Q: What does optB88-vdW//rev-vdW-DF2 give for W(s) formation from W(CO)6(g) and 3 H2O2(g) with 6 CO2(g) and 3 H2(g) as by-products (remark: this method missed its lab check, putting depositions too far uphill)?
A: The electronic reaction energy is -9.78 eV, the reaction free energy with each gas at 1 bar (200 °C) is -12.86 eV, the reaction free energy with each gas at 1 bar (300 °C) is -13.38 eV and the reaction free energy with each gas at 1 bar (400 °C) is -13.91 eV.

Q: What does r2SCAN+rVV10//rev-vdW-DF2 give for the formation of solid TiSi2 from TiI4(g) and 3 Si2H6(g) with release of SiI4(g), 3 H2(g) and 3 SiH4(g) (remark: this method missed its lab check, putting depositions too far uphill)?
A: The electronic reaction energy is -0.39 eV, the reaction free energy with each gas at 1 bar (200 °C) is -1.75 eV, the reaction free energy with each gas at 1 bar (300 °C) is -2.00 eV and the reaction free energy with each gas at 1 bar (400 °C) is -2.25 eV.